Ni2InSn3 (P-4m2) | HSE06 (remark: doubtful: it includes the strain energy of another functional's geometry) | total energy with respect to the Pn3̄m-ordered phase: 0.979 meV/atom